According to HSE06 (partly with r²SCAN force constants) + T-matrix and Boltzmann transport, Ge_C in 4H-SiC (4H polytype, hexagonal (h) C site, charge +1, 1 unpaired electron, no free-carrier scattering, 1e20 defects/cm³) (remark: the same calculation in r2SCAN missed its lab check on dopants that give free carriers; leaves out scattering by the defect's spin or reorientation; rough, as its electronic state depends on the k-points; the force constants are rough) has an average inverse relaxation time for phonon-defect scattering at 2 THz (mass term only) of 0.38 ns⁻¹, an average inverse relaxation time for phonon-defect scattering at 3 THz (mass term only) of 2.4 ns⁻¹, an average inverse relaxation time for phonon-defect scattering at 4 THz (mass term only) of 11 ns⁻¹, an average inverse relaxation time for phonon-defect scattering at 6 THz (mass term only) of 180 ns⁻¹, an average inverse relaxation time for phonon-defect scattering at 8 THz (mass term only) of 110 ns⁻¹ and an average inverse relaxation time for phonon-defect scattering at 12 THz (mass term only) of 61 ns⁻¹. At the r²SCAN+rVV10 level, the reaction [C2H4O]H* + MoO2Cl2 → [C2H4O]MoO2Cl* + HCl at a full inhibitor layer of ethanol (bound by EtOH → C2H5O* + ½ H2; 4.2 per nm²) on bare Pt(111) (1.67 nm² cell) (remark: not checked against measurements; the reference layer relaxed to a lower form) shows a final-state energy with products adsorbed, relative to reactants at infinite separation of -0.40 eV. At the r²SCAN level, a Si dangling bond (backed by two Si and one O) near the interface of Al2O3 on Si(001) (0.6 Å into the Si from interface 1, the upper (001) face of Si against Al2O3, total charge +1, reaction: Si-H + H on an anion → bare Si + H2) (remark: one path at one site in one model; the same calculation in HSE06 missed its lab check) shows a forward reaction barrier of 1.09 eV, a reverse barrier of 0.06 eV and a reaction energy (negative = exothermic) of 1.03 eV. At the CCSD(T)//ωB97X-D3(BJ) level, the gas-phase dissociative ionization e⁻ + SnMeI3 → SnMeI2 + I⁺ + 2 e⁻ (remark: not checked against measurements) shows a thermodynamic energy threshold E_thr at 0 K of 12.78 eV. According to scalar-relativistic PBE0, an isolated pair of neutral V and Xe atoms (lowest electronic state found, head-on collision, by centre-of-mass energy) (remark: not checked against measurements) has a minimum approach distance at an energy of 1 eV of 2.336 Å, a minimum approach distance at an energy of 3 eV of 2.076 Å, a minimum approach distance at an energy of 10 eV of 1.767 Å, a minimum approach distance at an energy of 30 eV of 1.470 Å, a minimum approach distance at an energy of 100 eV of 1.149 Å and a minimum approach distance at an energy of 300 eV of 0.876 Å. At the transition-state theory on r²SCAN+rVV10 level, bis(diethylamino)silane adsorbed on bare tungsten(110) (1.13 nm² cell, gas at 10 Pa) (remark: crowded by its periodic images) shows a base-10 logarithm of the equilibrium fractional coverage of the intact adsorbate at 250 °C, without reactions of 0.0. At the rev-vdW-DF2 level, an antiparallel bilayer of SnS2 on GaSe in AbbA AcB stacking (sites lettered from the bottom, anions in capitals, strained to a common lattice) (remark: not checked against measurements) shows an electrostatic potential difference (vacuum above minus vacuum below) of -42.5 mV. At the harmonic transition-state theory on rev-vdW-DF2 level, the reaction Ru(C6H6)(chd)* + O* → Ru(cyclo[CCHCHCHCHCH])(chd)* + OH* on Ru(0001) (chd: 1,3-cyclohexadiene) (remark: this method missed its lab check on barriers) shows a 200 °C forward rate constant per site at unit coverages, log10(k/s⁻¹) of -1.4, a 300 °C forward rate constant per site at unit coverages, log10(k/s⁻¹) of 1.1, a 400 °C forward rate constant per site at unit coverages, log10(k/s⁻¹) of 2.8 and a log10 of the reverse rate constant in s⁻¹ at 300 °C, per site at unit coverages of -14.5. According to ωB97X-D3(BJ), gaseous TiH3 (name: titanium trihydride) has a zero-point energy correction of 0.405 eV. According to HSE06, Au3Sr7 in No. 186 (r2SCAN structure) has an average carrier speed at the Fermi level of 3.47 ×10⁵ m/s. At the r²SCAN level, magnesium- and germanium-codoped wurtzite AlN, with 25% and 25% of cation sites occupied, respectively (stress-free, one quasi-random Al24Mg12Ge12N48 cell, single domain) (remark: not checked against measurements) shows a piezoelectric coefficient e33 of 1.22 C/m², a piezoelectric coefficient e31 of -0.51 C/m², a piezoelectric coefficient e15 of -0.30 C/m² and a thin-film piezoelectric stress constant e31,f (clamped) of -0.86 C/m². At the PBEsol ΔSCF on r²SCAN+rVV10 geometries level, an N atom (bonded to N and C, and to Si of the surface) of intact adsorbed benzotriazole on bare (100)-oriented silicon surface with asymmetric dimers in a primitive (2×2) pattern (coverage 0.85 per nm²) (remark: not checked against measurements; less sure, as electrons probably drifted into a level that the hole pulls down) shows a core-level N 1s binding-energy shift (relative to N bonded to N and C in gaseous benzotriazole) of 0.80 eV. At the ωB97M-V//r²SCAN+rVV10 level, adsorbed CH2F2 on unpassivated Ge(100) with a p(2×2) buckled-dimer reconstruction (coverage 0.78 per nm², intact) (remark: the same calculation in r2SCAN+rVV10 missed its lab check) shows an adsorption energy, negative when adsorption is favourable of -0.39 eV. According to harmonic transition-state theory on optB88-vdW//rev-vdW-DF2, the reaction Ti(NH2)CpCl* → TiCpCl* + NH2* on N/Ti-terminated TiN(100) (remark: the same calculation in rev-vdW-DF2 missed its lab check on barriers) has a lg(k_fwd/s⁻¹) at 200 °C of -0.2, a lg(k_fwd/s⁻¹) at 300 °C of 2.0, a lg(k_fwd/s⁻¹) at 400 °C of 3.6 and a log10 of the reverse rate constant in s⁻¹ at 300 °C, per site at unit coverages of 10.8. At the r²SCAN+rVV10 level, anatase TiO2 ((001) film clamped to the lattice of LaNiO3, space group I41/amd, the ideal anatase cell's axes a ≤ b) (remark: not checked against measurements) shows an a-axis lattice constant of 3.806 Å, a b of 3.806 Å, a c-axis length of 9.418 Å and a unit-cell volume per formula unit (V/Z) of 34.10 Å3. According to B2GP-PLYP-D3(BJ)//ωB97X-D3(BJ), the gas-phase dissociation TaF5 → TaF4 + F (remark: not checked against measurements) has a BDE at 0 K of 6.02 eV. According to PBE0-D3(BJ)/SMD//B3LYP-D4 with no outer waters, the aqueous conversion of [SiF3(OH)(H2O)] (trigonal bipyramidal, singlet) to [SiF3(OH)] (tetrahedral, singlet) (balanced by liquid water) (remark: not checked against measurements) has a standard free energy change ΔG° at 25 °C of -13.8 kJ/mol. According to binary-encounter-Bethe (BEB) theory on Hartree-Fock orbitals with an ωB97M-V threshold, gaseous Ni(MeCp)(allyl) (name: (allyl)(methylcyclopentadienyl)nickel) (remark: not checked against measurements; its ionization threshold is unsure; Hartree-Fock's electronic state may differ from DFT's) has a Maxwellian electron-impact ionization rate coefficient at Te = 2 eV of 1.3e-15 m³/s, a Maxwellian electron-impact ionization rate coefficient at Te = 3 eV of 6.8e-15 m³/s, a Maxwellian electron-impact ionization rate coefficient at Te = 5 eV of 3.4e-14 m³/s and a Maxwellian electron-impact ionization rate coefficient at Te = 10 eV of 1.5e-13 m³/s. At the HSE06 level, Rh5Ca2B4 in No. 69 (r2SCAN structure, axes a < b < c) shows an areal ballistic conductance for transport normal to the (001) plane of 0.409 ×10¹⁵ S/m², an areal ballistic conductance for transport normal to the (100) plane of 0.373 ×10¹⁵ S/m², an areal ballistic conductance for transport normal to the (010) plane of 0.341 ×10¹⁵ S/m², an areal ballistic conductance for transport normal to the (110) plane of 0.372 ×10¹⁵ S/m², an areal ballistic conductance for transport normal to the (101) plane of 0.390 ×10¹⁵ S/m² and an areal ballistic conductance for transport normal to the (011) plane of 0.399 ×10¹⁵ S/m². According to rev-vdW-DF2, CH3CH2CH2CH2 adsorbed on the Si-terminated Mo3Si(110) surface has a Bader net charge Q_ads of -0.59 e, a Δφ on adsorption at 1.35 nm² per adsorbate of -0.37 eV and an ω_max of the adsorbate (harmonic) of 3006 cm-1. According to r²SCAN ΔSCF on r²SCAN+rVV10 geometries, a surface Rh atom (bonded to 9 Rh, and to Cl of the adsorbate; level with the adsorbate-free surface's top heavy atom; one of 4 alike) beside reacted SiMe2Cl2 (split into C2H6ClSi (on Rh) and Cl (on Rh)) on clean (111) surface of rhodium (coverage 1.01 per nm²) (remark: its lab check passed, but had no case like this; other products may be lower) has a Rh 3d5/2 binding energy (referenced to the Fermi level, calibrated to one measured line) of 306.89 eV, a Rh 3d5/2 CLS relative to the substrate component of -0.33 eV, an initial-state contribution to the Rh 3d5/2 core-level shift relative to the substrate peak of -0.39 eV and a final-state relaxation term in BE(Rh 3d5/2) − BE(substrate Rh 3d5/2) of 0.06 eV. According to r²SCAN on r²SCAN+rVV10 geometries, C in place of N at the 180° domain wall on (21-30) in wurtzite AlN (an IDB* with a kink every 2½ cells, whose step moves those kinks, at -2% biaxial strain across the polar axis, charge -1, one defect per 81 Å² of wall) (remark: not checked against measurements; uncorrected for its images' field, which can attract the wall) has an activation energy for the domain wall to step through the defect (easier direction) of 1.110 eV, an Eb (wall step through the defect, harder direction) of 1.112 eV, a highest overall energy barrier for domain-wall motion past the defect in the easier direction of 1.376 eV and an Ea for domain-wall motion past the defect (overall, hard direction) of 1.391 eV. At the r²SCAN level, O_i in the interfacial region of SiO2 on Si(110) (0.7 Å into the Si from interface 1, bonded to 2 Si at charge 0) (remark: one site in one model; shallow levels aren't counted) shows a charge state of lowest formation energy over the whole Si band gap of 0.00 e. According to r²SCAN-D4//ωB97X-D3(BJ), the gas-phase dissociative ionization e⁻ + AlH2Me → AlHMe + H⁺ + 2 e⁻ (remark: not checked against measurements) has a thermodynamic energy threshold E_thr at 0 K of 17.04 eV. According to r²SCAN + T-matrix, Mn_Si in β-Si3N4 (charge -2, 5 unpaired electrons) (remark: not checked against measurements; the defect's scattering is probably a little low; a weak resonance can come from the cell's size; leaves out scattering by the defect's spin or reorientation; this method makes the pure crystal's conductivity far too high) has a resonant frequency of phonon–defect scattering of 4.8 THz. According to ωB97M-V without VV10//ωB97X-D3(BJ), gaseous Ir(acac)(C2H4) (name: (acetylacetonato)(ethylene)iridium) has a permanent electric dipole moment of 2.63 D. According to HSE06 ΔSCF on r²SCAN+rVV10 geometries, a Ta atom (in Cl3Ta; bonded to 3 Cl, and to 2 O of the surface) of the adsorbed product of the step O-H* + O-TaCl4* → (O)2TaCl3* + HCl (earlier: TaCl5 binds at O-H and loses Cl as HCl) on am-SiO2 with a surface OH concentration of 4.1 per nm² (coverage 0.69 per nm²) (remark: not checked against measurements; one small patch, and a learned potential made the glass; the surface is metastable, as it has a lower form; the product may have lower forms; less sure for a transition metal in a compound) has a Ta 4f7/2 XPS peak shift in binding energy, referenced to Ta with 5 bonded Cl neighbours in TaCl5 vapour of -0.54 eV. At the PBEsol level, layered hexagonal AlN alloyed with Ca and Zr (4.17% and 4.17% of the cation sublattice, respectively), flat layers imposed (stress-free, one quasi-random Al44Ca2Zr2N48 cell) (remark: not checked against measurements) shows an a-axis lattice constant of 3.350 Å and a unit-cell parameter c of 4.207 Å. According to RPBE on rescaled rev-vdW-DF2 geometries, the C54-TiSi2(111) slab with one Nb atom substituted at the Ti site 1.0 Å below its Si-terminated surface (axes a < b < c) (remark: the same calculation in rev-vdW-DF2 missed its lab check on pure metals; the clean surface is partly reconstructed) has a reaction energy ΔE for host + Nb(s) → Nb-substituted host + Ti(s) of 0.15 eV. According to ωB97X-D3(BJ), gaseous InCl(OH)⁻ (singlet, anion of: chloro(hydroxo)indium) has a zero-point energy correction of 0.360 eV. According to RPBE//r²SCAN+rVV10, initially clean monoclinic HfO2(-111) with 5.3 O per nm² each replaced by 2 Br (1.31 nm² cell) (remark: a rebuilt layer, which a real surface needn't reach) has a change in the vacuum level from the unmodified surface, with potentials aligned deep in the slab of 1.55 eV. According to r²SCAN with a full core hole, an O atom (neighbours In at 2.09 Å (which has 5 O), In at 2.16 Å (6 O), In at 2.19 Å (6 O); 3.59 Å from the defect) at an O vacancy (charge +2; the missing O was bonded to 2 In and 1 Ga; nearest metals Ga at 2.4 Å, In at 2.6 Å, Ga at 3.2 Å, In at 3.3 Å and Zn at 3.4 Å) in amorphous In-Ga-Zn oxide (In:Ga:Zn = 3:1:2) (1 eV broadening, energy scale calibrated to ZnO's measured peak) (remark: such values missed their lab check; a learned potential made the glass) has an onset energy of the oxygen K-edge NEXAFS spectrum at the 0.25 Mb level of 531.04 eV, an intensity-weighted mean energy of the O K-edge absorption (528–548 eV) of 537.82 eV, a location of the 1st of 2 maxima in the O K-edge absorption cross-section of 533.3 eV and an O K-edge XAS peak position (peak 2 of 2) of 538.5 eV.